Q: What does HSE06+D3(BJ) give for a Ce dopant on a Zr site (Ce_Zr) in ordered Zr0.5Ti0.5Se2 [P2/m] (1/4 substitution)?
A: The density of states within about 0.4 eV of the Fermi energy is 0.030 states/eV per atom.

Task: estimate the GGA-PBEsol result for titanium(II) selenide (TiSe) [Pnma].
Answer: ΔHf -1.21 eV/atom
As measured, TiSe (phase not stated) has a formation enthalpy of -222 kJ/mol, or -1.15 eV/atom (298.15 K, provisional value, uncertainty 42 kJ/mol, phase homogeneity range uncertain, calorimetry).

Q: What does r²SCAN give for a K dopant on a Ba site (K_Ba) in ordered Ba0.5Sr0.5 [P6_3/mmc] (1/18 substitution)?
A: The density of states within about 0.4 eV of the Fermi energy is 1.462 states/eV per atom.

Task: estimate the r²SCAN result for Ag substituting for Mg in half-Heusler MgCuSb [F-43m] (25% Ag).
Answer: density of states within about 0.4 eV of the Fermi energy 0.207 states/eV per atom

Task: estimate the rVV10 result for a Se dopant on a S site (Se_S) (site 1 of 4) in Hf2ZrNbS8 [P-3m1] (1/24 substitution).
Answer: density of states within about 0.4 eV of the Fermi energy 0.249 states/eV per atom

Q: What does r²SCAN give for Ta5Pd2 [I4/mmm]?
A: The density of states within about 0.4 eV of the Fermi energy is 0.812 states/eV per atom.

Q: What does WC give for a Sn dopant on an Al site (Sn_Al) (15-fold site) in Ir2Al8Ge [C2/m] (12.5% Sn-doped)?
A: The density of states within about 0.4 eV of the Fermi energy is 0.217 states/eV per atom.

Q: What does r²SCAN give for a Si dopant on a P site (Si_P) (site 1 of 3) in ordered InP0.375Sb0.625 [P4mm] (1/6 substitution)?
A: The a-axis lattice constant is 5.706 Å, the cell length c is 13.01 Å, the mean nearest-neighbor distance dNN of the dopant site is 2.256 Å and the relative change in mean atomic volume is -0.405 %.

Q: What does r²SCAN give for Ca2PoTe [P4/mmm]?
A: The isotropic shear modulus μ (Hill approximation) is 24.62 GPa, the Hill-averaged Young's modulus is 60.71 GPa, the alloy formation enthalpy from the Fm-3m parent compounds CaPo and CaTe is 5.042 meV/atom, the VRH Poisson's ratio is 0.233, the isotropic aggregate VP is 3.717 km s⁻¹ and the polycrystalline shear wave velocity is 2.193 km s⁻¹.

Q: What does r²SCAN give for ordered WAl0.5In0.5O4 [P-3m1] (remark: doubtful: the cell and its end members may not have kept one structure)?
A: The alloy formation enthalpy from the P-3m1 parent compounds WInO4 and WAlO4 is 217.4 meV/atom.

Task: estimate the HSE result for the (110) surface of Mn5ZnGa4 [P4/mmm] (7.6 Å film).
Answer: net magnetic moment μ 2.00 μ_B/atom

Task: estimate the HSE03 result for a (110)-oriented Zr3ZnO surface [Cmcm] (slab thickness = 6.5 Å).
Answer: theoretical band gap 0.00 eV

Task: estimate the HSE result for a neutral Ge-site vacancy (V_Ge) (next to 3 Ge and 1 Sn) in ordered Sn0.4Ge0.6 [Cm] (30-atom simulation cell, Sn-rich chemical potentials) (remark: doubtful: it includes the strain energy of another functional's geometry).
Answer: E_form 1.54 eV

Task: estimate the r²SCAN+rVV10 result for a neutral Sc-on-Al antisite defect (Sc_Al) in Sc2Pt3Al [R-3m] (24 atoms per supercell, pure elements as reference).
Answer: E_form 0.75 eV

Q: What does MACE-MPA-0 (machine-learned potential) give for a (10-11)-oriented LaMn6Sn4Ge2 surface [P6/mmm] (slab thickness = 12.2 Å)?
A: The γ_surf is 1.07 J m⁻².

Q: What does PET-OMat-S (machine-learned potential) give for a neutral H interstitial in Ba2Rh [P-3m1] (27-atom cell, Ba-rich)?
A: The E_form is -0.57 eV.

Task: estimate the LDA result for a (100)-oriented ordered Cd0.2Hg0.8S0.4Se0.6 surface [Imm2] (slab thickness = 4.3 Å).
Answer: ionization potential (IP) 5.62 eV

Q: What does r²SCAN give for a (11-20)-oriented IrCo2Pt surface [R-3m] (slab thickness = 6.6 Å)?
A: The γ_surf is 2.27 J m⁻².

Task: estimate the HSE result for a (110) slab of silver astatide (AgAt) [F-43m] (slab thickness = 7.0 Å).
Answer: γ_surf 0.08 J m⁻²

Task: estimate the r²SCAN result for SrRhO4 [C2/c].
Answer: largest single-site spin moment (m_max) 1.342 Bohr magnetons

Q: What does HSE give for BaCdOS [P6_3mc]?
A: The a-axis lattice constant is 4.200 Å, the cell length c is 12.52 Å, the volumetric mass density is 5.172 g/cm3, the ⟨dNN⟩ is 2.347 Å and the closest atom–atom distance is 2.124 Å.

Task: estimate the PET-OMat-S (machine-learned potential) result for a Bi dopant on a Ge site (Bi_Ge) (site 3 of 6) in Ge6Si3C [Cm] (1/18 substitution).
Answer: substitution energy 1.64 eV

Task: estimate the optB88-vdW result for 1T-niobium disulphide.
Answer: density of states within about 0.4 eV of the Fermi energy 0.544 states/eV per atom

Task: estimate the r²SCAN result for Rb2PdF3Br [Amm2] (remark: doubtful).
Answer: CBM effective mass 1.56 m0

Task: estimate the r²SCAN+rVV10 result for a neutral Ba-site vacancy (V_Ba) in BaHAt [P4/nmm] (24 atoms per supercell, pure elements as reference) (remark: doubtful: it includes the strain energy of another functional's geometry).
Answer: E_form 7.41 eV

Q: What does r²SCAN+SOC give for a (11-20)-oriented Pt2Zn4AlSi surface [P-6m2] (slab thickness = 10.4 Å) (remark: doubtful: it includes the strain energy of another functional's geometry)?
A: The γ_surf is 1.31 J m⁻².

Q: What does r²SCAN give for Ca2ScTaO6 [Fm-3m]?
A: The theoretical band gap is 3.71 eV.

Task: estimate the HSE result for ordered InP0.5As0.5 [P4/mmm].
Answer: density of states within about 0.4 eV of the Fermi energy 0.445 states/eV per atom

Task: estimate the PET-OMat-S (machine-learned potential) result for a neutral Te-site vacancy (V_Te) in KBiSTe [R3m] (28 atoms per supercell, pure elements as reference).
Answer: E_form 1.61 eV

Task: estimate the GGA-PBEsol result for a (110)-oriented slab of Ru4RhAl5 (parent-cubic {310} orientation, thickness of about 9 Å, with replacement of the outermost aluminum by gallium).
Answer: density of states within about 0.2 eV of the Fermi energy 0.867 states/eV per atom

Task: estimate the HSE result for a neutral Ag-site vacancy (V_Ag) in LiSr2AgO4 [P4/mmm] (32 atoms per supercell).
Answer: theoretical ε(lowest unoccupied) − ε(highest occupied) 1.105 eV, net μ_spin per cell 3 Bohr magnetons and largest single-site spin moment (m_max) 0.665 Bohr magnetons

Task: estimate the GGA-PBEsol result for Sc6Ru5Co [Immm].
Answer: bulk modulus 152 GPa